Calculated properties

KAg2SbS3 [P-1]; optB86b-vdW; formation energy per atom: -0.48 eV atom⁻¹